First-principles data

zinc-blende ZnS (F-43m), Cl on S's site next to Na on Zn's site, charge 0, atom: S with 3 Zn at 2.28 Å and 1 Na at 2.56 Å, 2.6 Å from the defect by PBEsol ΔSCF on r2SCAN geometries (remark: such values missed their lab check, which had only other elements) -> core-level S 2p binding-energy shift (relative to the perfect crystal) -0.62 eV